Calculated properties

Formula; Symmetry; System; measured; Theory; Result
MnS2; Pnnm; -0.75% uniaxial strain along [100]; unstrained MnS2 (Pa-3): ordered moment = 5 μB (for Mn, 4.2 K); AM05; "near-Fermi-level density of states (DOS, window half-width ≈ 0.2 eV) 0.288 states/eV per atom; maximum local spin moment 1.089 Bohr magnetons; strain energy E_s 0.669 meV atom⁻¹; uniaxial stress (tension positive) -1.939 GPa"
MnCoNi₂; Pmmm; -0.75% uniaxial strain along [010]; -; PBE; "near-Fermi-level density of states (DOS, window half-width ≈ 0.2 eV) 0.914 states/eV per atom; avg. Fermi velocity v_F 2.662 10⁵ m/s; spin polarisation near the Fermi level -26.17 %; maximum local spin moment 3.199 Bohr magnetons; strain energy E_s 0.279 meV atom⁻¹; uniaxial stress (tension positive) -1.169 GPa"